| Compound | Symmetry | Case | Method | Remark | Result |
|---|---|---|---|---|---|
| platinum | Cmcm | - | SG4 | - | DOS near E_F (about ±0.2 eV) 1.791 states/eV per atom; average Fermi velocity 3.912 10⁵ m/s |
| Cr3N | P6_322 | under biaxial strain of -3% in the (0001) plane | r²SCAN | - | mean atomic volume 9.7 Å3/atom |
| OP2Zr2 | C2/m | -3% equibiaxial strain in (100), other strain components zero | PET-MAD-S 1.6 (machine-learned potential) | - | strain energy 27.83 meV per atom; mean in-plane stress σ_∥ (positive = tensile) -8.276 GPa |
| BaFGaGe | P4/nmm | - | SevenNet-0 (machine-learned potential) | - | elastic stiffness coefficient c44 14.87 GPa; isotropic Poisson ratio (VRH) 0.355; speed of sound (longitudinal, polycrystalline) 3.326 km/s; transverse acoustic velocity v_T in polycrystalline form 1.577 km/s; Debye characteristic temperature from elastic data 185.9 K |
| Mg2O3Zn | P4/nmm | - | PET-OMat-S (machine-learned potential) | - | mean atomic volume 9.8 Å3/atom |
| Cl4O4Sc3V | Fmm2 | - | rVV10 | - | largest local magnetic moment (spin contribution) 1.584 Bohr magnetons |
| B7N6P | R3m | - | HSE06 | - | ΔE_f -0.89 eV/atom |
| Fr2Na6Te3Se | Fmm2 | - | r²SCAN | without LO-TO splitting | ω_max(Γ) 196 cm⁻¹ |